Al2O3 on As-terminated In0.5Ga0.5As(001), As atom (bonded to 1 H at 1.53 Å, 2 Ga at 2.49 to 2.50 Å and 1 In at 2.66 Å; bonded to the added H; 9.7 Å into the In0.5Ga0.5As from the other interface) at interstitial H (charge +1; 9.0 Å into the In0.5Ga0.5As from the interface) in a stack by HSE06 (remark: one small model of the interface; the alloy is an ordered stand-in) → ground-state intrinsic atomic orbital charge q_IAO of As 0.02 e